DFT results

crystal  symmetry  case  theory  remark  result
hafnium nitride (Hf15N16)  Im-3m  (100)-oriented surface  DFT-r2SCAN  -  surface energy per unit area 1.60 J/m2
wolframite-type nickel molybdate  -  Vac_O^{0} defect, O-rich  DFT-r2SCAN  -  ΔEf 4.21 eV
Ba8Sr8Ca7GdMo8O47N  P1  -  DFT-r2SCAN  -  formation enthalpy -2.90 eV per atom
LaAgAlTaO6  F-43m  -  DFT-r2SCAN  -  formation enthalpy -2.89 eV per atom
Zr5ZnGe3  P63/mcm  -  DFT (LDA)  -  calculated E_gap 0.00 eV
hafnium tin oxide (Hf2SnO5)  P-1  -  DFT-r2SCAN  -  calculated E_gap 2.51 eV
B2Se3 (boron selenide)  R32  (0001)-oriented surface  DFT-r2SCAN  -  valence band maximum below the vacuum level 6.23 eV
La7Se10  I-4  -  DFT-r2SCAN  -  crystallographic density Dx 6.18 g/cc; energy relative to competing phases 7 meV per atom; cohesive energy per atom 5.44 eV per atom; density of states at the Fermi level 0.49 per eV per atom
cesium copper thorium selenide (CsCuThSe3)  Cmcm  -  DFT-HSE06  -  calculated E_gap 2.57 eV
Ba4Nd2Cu5TaO14  P4/mmm  -  DFT-r2SCAN  4f moments left out  net magnetic moment μ 0.00 μB per atom
Ni16CuSn4PTeSe  I4mm  -  DFT-r2SCAN  -  calculated E_gap 0.00 eV
LuBeAlO4  Pnma  -  DFT-r2SCAN  -  crystallographic density Dx 6.46 g/cc; energy relative to competing phases 31 meV per atom; cohesive energy per atom 6.70 eV per atom
Ag3CdO4  Pm-3n  (211) surface  DFT-r2SCAN  perhaps lowered by a distortion  surface energy per unit area 0.86 J/m2
SbSeBr  R3m  -  r2SCAN+rVV10  -  formation enthalpy -0.45 eV per atom
barium erbium selenide (BaEr2Se4)  Pnma  -  r2SCAN+rVV10  -  bulk modulus 60 GPa
K2AuBi intermetallic  Cmcm  -  DFT-r2SCAN  -  atomic volume 35.5 A^3/atom
dysprosium scandium aluminum oxide (Dy2ScAlO6)  P2_1/c  -  DFT-r2SCAN  -  shear modulus G 106 GPa; Young's modulus of elasticity 270 GPa
Nb3Cu intermetallic  P4/nmm  (001)-oriented surface  DFT-r2SCAN  -  work function φ 4.63 eV
TaMo3Se2S6  Pmm2  -  r2SCAN+rVV10  -  bulk modulus 57 GPa
WCo2Ru  Cmcm  neutral Co vacancy  DFT-r2SCAN  -  change in total cell magnetization due to one vacancy 1.81 μB
cubic Laves phase NbCo2  -  -  DFT-r2SCAN  -  crystallographic density Dx 8.99 g/cc; energy relative to competing phases 17 meV per atom; cohesive energy per atom 5.34 eV per atom; density of states at the Fermi level 0.68 per eV per atom
CsPt3In5Ga intermetallic  R-3m  -  r2SCAN+rVV10  -  atomic volume 25.9 A^3/atom
protactinium tin germanide (PaSnGe)  Cmcm  -  DFT-PBEsol  -  crystallographic density Dx 10.31 g/cc; energy relative to competing phases 65 meV per atom; density of states at the Fermi level 1.37 per eV per atom
Ca15PoS14  P63/mmc  -  DFT-r2SCAN  -  calculated E_gap 0.52 eV